Computed values

Within PBEsol, CaCo2BP (I4mm) (remark: without LO-TO splitting) is found to have a highest phonon wavenumber at q = 0 (without LO–TO splitting) of 534 cm-1.